DFT results

compound  symmetry  system  theory  remark  substitution energy [eV]
SrCaSn₂Te₄  P2/m  Bi at the Sn position (site 1 of 2), 1 in 8  PET-OMat-S (machine-learned potential)  -  0.9
CaRu₂P₂  I4/mmm  Mg at the Ca position, 1 in 5  TM  doubtful: it includes the strain energy of another functional's geometry  1.4
La₃HfBi₅  P6₃/mcm  Ta at the Hf position, 1 in 4  r2SCAN+SOC  doubtful: it includes the strain energy of another functional's geometry  1.5
SnS₂  R-3m  Ta at the Sn position (site 2 of 2), 1 in 12  HSE06+D3(BJ)  doubtful: it includes the strain energy of another functional's geometry  -1.1
TaIr  Pmma  Mo at the Ta position (site 2 of 2), 1 in 12  PET-OMat-S (machine-learned potential)  -  0.4
Na₅CuO₂S  P4/mmm  Ag at the Cu position, 1 in 4  WC  doubtful: it includes the strain energy of another functional's geometry  0.7
Zr₂S  P-3m1  Cl at the S position, 1 in 9  LDA  doubtful: it includes the strain energy of another functional's geometry  1.8
Pb₂Sn₄Se₅Te  P3m1  In at the Sn position (site 2 of 4), 1 in 12  r2SCAN+rVV10  doubtful  0.0
ScIn7N8  C2/m  As substituting for N (site 1 of 4), 1 in 16  PBEsol  -  2.9
PdAgZnIn  F-43m  Ni at the Zn position, 1 in 8  r2SCAN  doubtful  0.6
SrAl₄O₇  C2/c  Hf at the Al position (site 2 of 2), 1 in 8  PBEsol  -  1.7
GeSi₁₃  Cm  As at the Si position (site 7 of 7), 1 in 65  r2SCAN  -  0.5